{"formula": "C15b HfNi5", "xc": "r²SCAN", "maximum on-site magnetic moment [Bohr magnetons]": 0.64, "μ0M [T]": 0.24, "magnitude of the spin polarization at the Fermi level [%]": 59, "lowest energy among non-FM spin configurations, referenced to FM [meV per magnetic atom]": 51}
{"formula": "TiOF", "sg": "P4/mmm", "xc": "r2SCAN+rVV10", "remark": "the magnetic order is undecided", "maximum on-site magnetic moment [Bohr magnetons]": 0.20, "μ0M [T]": 0.00, "magnitude of the spin polarization at the Fermi level [%]": 0.00, "lowest energy among non-FM spin configurations, referenced to FM [meV per magnetic atom]": -1}